Calculated properties

We ran r2SCAN on sinoite (disilicon dinitride oxide) (spin-restricted) and found that its crystallographic density Dx is 2.81 g/cc and its E_coh per atom is 6.17 eV per atom. Measurements on Si2ON2 (sinoite, Cmc21) find a density of 2.84 g/cm³.
When the (100) surface of Ge4TeSe3 (Pmn21) is calculated with r²SCAN+rVV10, the semi-local DFT electron affinity (EA) is 3.87 eV and the semilocal ionization energy is 4.54 eV.
We ran LDA on ordered LaTe0.25S0.75 (01-18) (R-3m, no. 166) and found that its electron work function is 2.62 eV.
We ran PBEsol on Zr4TiSiSb2 (I4/mcm) and found that its net spin moment is 0.00 μB/atom.
When Zr3Tc (Immm, no. 71) is calculated with r2SCAN, the G is 58 GPa and the E-modulus is 149 GPa.
We ran r2SCAN on La(CN2)F (100) (Cmcm, no. 63) and found that its surface energy per unit area is 0.75 J m⁻².
When LiSbTe2 (10-17) (R-3m, no. 166) is calculated with r²SCAN+rVV10, the surface energy per unit area is 0.38 J m⁻².
We ran r²SCAN+rVV10, Reuss's bound at 300 K on HgGaSbTe (R3m, no. 160) and found that its r2SCAN-calculated K_Reuss at room temperature is 47.1 GPa.
When Zn8Ta15MoN32 (P1) is calculated with r2SCAN, the net spin moment is 0.00 μB/atom.
When Mg2CdTe3 (Cc, no. 9) is calculated with HSE06+D3, the net spin moment is 0.00 μB/atom.
We ran r2SCAN on Va_O× in Ga4SnO8 (C2/m, no. 12) and found that its change in net spin moment caused by a single vacancy is 0.00 Bohr magnetons.
When Mg3Sn2O7 (Cmc2_1, no. 36) is calculated with HSE06, the computed minimum direct band gap is 4.31 eV.
We ran r2SCAN on ScInIrO6 (P321, no. 150) and found that its largest atom-resolved magnetic moment is 1.11 Bohr magnetons, its volume magnetization μ0M is 0.00 T and its energy by which FM order is favored over the best competing order is -60 meV per magnetic atom.
We ran r²SCAN+rVV10 on Mg3Hg12NiSe16 (Fmm2, no. 42) and found that its crystallographic density Dx is 7.11 g/cc, its formation energy with respect to competing phases is 52 meV atom⁻¹ and its E_coh per atom is 2.39 eV per atom.
We ran r2SCAN on Ba3Zr2O7 (I4/mmm, no. 139) and found that its computed band-gap energy is 3.71 eV.
We ran LDA on Sr2AuGe2 (C2/m, no. 12) and found that its bulk elastic modulus is 39 GPa.
When RuSb7Te16F48 (P1, no. 1) is calculated with HSE06, the computed band-gap energy is 1.11 eV.
We ran an optimally tuned hybrid with spin-orbit coupling on wurtz-stannite Cu2CdSiSe4 and found that its computed band-gap energy is 1.73 eV.
When Br_i in Ti6GaC (R-3, no. 148) is calculated with r2SCAN (remark: with the framework broken), the binding energy Eb of one inserted Br atom is -1.61 eV.
We ran HSE06 on MgCd2O3 (P-3m1) and found that its volume per atom is 11.8 A^3/atom.
When ordered Mg0.2Cd0.8Te (I-4m2, no. 119) is calculated with r²SCAN+rVV10, the crystallographic density Dx is 5.36 g/cc, the formation energy with respect to competing phases is 1 meV atom⁻¹ and the E_coh per atom is 2.57 eV per atom.
When PZT 50/50 (P4mm, no. 99) is calculated with r²SCAN+U, the crystallographic density Dx is 7.82 g/cc and the formation energy with respect to competing phases is 21 meV atom⁻¹.
When Ta2S3 (10-1) (P2_1/m, no. 11) is calculated with r2SCAN, the surface energy per unit area is 0.24 J m⁻².
We ran r2SCAN on Mo3B2 (111) (P4/mbm, no. 127) and found that its electron work function is 4.78 eV.
When Cd2GeSiAs4 (100) (I-4, no. 82) is calculated with RPBE (remark: relaxed again to a volume 8% larger than its try's), the H adsorption energy (RPBE) is 0.06 eV.
When Mg2Zn7 (R-3m, no. 166) is calculated with r2SCAN, the net spin moment is 0.00 μB/atom.
We ran r²SCAN+rVV10 on Ag2Au3 (P4/m, no. 83) and found that its net spin moment is 0.00 μB/atom.
When the (100) surface of Co14Al (P42/mnm) is calculated with r2SCAN, the surface energy per unit area is 2.38 J m⁻².
When Ba6ZrO8 (Fm-3m, no. 225) is calculated with derived from HSE06, and from the study of self-trapping (r²SCAN, with the carrier's self-interaction removed), with any spin-orbit correction, the computed Eg (incl. any SOC shift) − STH level depth is 2.50 eV.
We ran r2SCAN on In3O4 (Fd-3m, no. 227) and found that its heat of formation is -1.65 eV per atom.
When NiGe53 (F-43m, no. 216) is calculated with r2SCAN, the heat of formation is 0.02 eV per atom.
We ran r²SCANh on Bi15SbO24 (P1, no. 1) and found that its heat of formation is -1.25 eV per atom.